r2SCAN shifted to the HSE06 gap predicts that Na$_3$Cr$_3$SiS$_8$ (space group R-3m) has a theoretical energy difference ΔE (absorption onset minus band gap) of 0.48 eV, a direct absorption onset at α = 10 μm⁻¹ of 2.88 eV, an α at 589 nm (direct transitions only) of 0.00 per μm and a photovoltaic efficiency limit of a 0.5 μm film from direct optical transitions of 11.3 %.
r2SCAN+U shifted to the HSE06 gap gives K$_2$CdFeO$_4$ (space group I-4) a theoretical energy difference ΔE (absorption onset minus band gap) of 0.05 eV, a direct absorption onset at α = 10 μm⁻¹ of 2.79 eV, an α at 589 nm (direct transitions only) of 0.00 per μm and a photovoltaic efficiency limit of a 0.5 μm film from direct optical transitions of 9.5 %.
r2SCAN+U shifted to the HSE06 gap predicts that Sr$_4$Ti$_3$MoO$_{12}$ (space group C2/m) has a theoretical energy difference ΔE (absorption onset minus band gap) of 1.09 eV, a direct absorption onset at α = 10 μm⁻¹ of 2.07 eV, an α at 589 nm (direct transitions only) of 19 per μm and a photovoltaic efficiency limit of a 0.5 μm film from direct optical transitions of 8.9 %.
r2SCAN+rVV10 shifted to the HSE06 gap gives Ag2HgSiSe3S (space group Cm) a theoretical energy difference ΔE (absorption onset minus band gap) of 0.14 eV, a direct absorption onset at α = 10 μm⁻¹ of 2.40 eV, an α at 589 nm (direct transitions only) of 6.9 per μm and a photovoltaic efficiency limit of a 0.5 μm film from direct optical transitions of 27.8 %.
r2SCAN+rVV10 shifted to the HSE06 gap predicts that gallium sesquisulfide (space group R-3m) has a theoretical energy difference ΔE (absorption onset minus band gap) of 0.49 eV, a direct absorption onset at α = 10 μm⁻¹ of 1.99 eV, an α at 589 nm (direct transitions only) of 11 per μm and a photovoltaic efficiency limit of a 0.5 μm film from direct optical transitions of 19.1 %.
r2SCAN shifted to the HSE06 gap + spin-orbit coupling gives La5AgTe8 (space group I-4) a theoretical energy difference ΔE (absorption onset minus band gap) of 0.29 eV, a direct absorption onset at α = 10 μm⁻¹ of 2.04 eV, an α at 589 nm (direct transitions only) of 13 per μm and a photovoltaic efficiency limit of a 0.5 μm film from direct optical transitions of 26.4 %.
r2SCAN shifted to the HSE06 gap + spin-orbit coupling gives SrMg2Bi2 (space group I4/mmm) a theoretical energy difference ΔE (absorption onset minus band gap) of 0.42 eV, a direct absorption onset at α = 10 μm⁻¹ of 1.48 eV, an α at 589 nm (direct transitions only) of 34 per μm and a photovoltaic efficiency limit of a 0.5 μm film from direct optical transitions of 1.1 %.
r2SCAN+U shifted to the HSE06 gap predicts that AgFeCr$_2$O$_8$ (space group P-3m1) has a theoretical energy difference ΔE (absorption onset minus band gap) of 0.16 eV, a direct absorption onset at α = 10 μm⁻¹ of 3.09 eV, an α at 589 nm (direct transitions only) of 0.00 per μm and a photovoltaic efficiency limit of a 0.5 μm film from direct optical transitions of 14.6 %.
r2SCAN shifted to the HSE06 gap predicts that Mg3 N4 Pu1 (space group P2/c) has a theoretical energy difference ΔE (absorption onset minus band gap) of 0.25 eV, a direct absorption onset at α = 10 μm⁻¹ of 1.82 eV, an α at 589 nm (direct transitions only) of 6.8 per μm and a photovoltaic efficiency limit of a 0.5 μm film from direct optical transitions of 22.5 %.
r2SCAN+rVV10 shifted to the HSE06 gap predicts that YSiTe3 (space group P-31m) has a theoretical energy difference ΔE (absorption onset minus band gap) of 0.40 eV, a direct absorption onset at α = 10 μm⁻¹ of 2.45 eV, an α at 589 nm (direct transitions only) of 4.1 per μm and a photovoltaic efficiency limit of a 0.5 μm film from direct optical transitions of 19.4 %.
r2SCAN+rVV10 shifted to the HSE06 gap predicts that Tl5NpS5 (space group P-1) has a theoretical energy difference ΔE (absorption onset minus band gap) of 0.35 eV, a direct absorption onset at α = 10 μm⁻¹ of 2.04 eV, an α at 589 nm (direct transitions only) of 13 per μm and a photovoltaic efficiency limit of a 0.5 μm film from direct optical transitions of 23.4 %.
r2SCAN shifted to the HSE06 gap predicts that TlPt$_2$Se$_3$ (space group P-3m1) has a theoretical energy difference ΔE (absorption onset minus band gap) of 0.13 eV, a direct absorption onset at α = 10 μm⁻¹ of 1.47 eV, an α at 589 nm (direct transitions only) of 51 per μm and a photovoltaic efficiency limit of a 0.5 μm film from direct optical transitions of 27.8 %.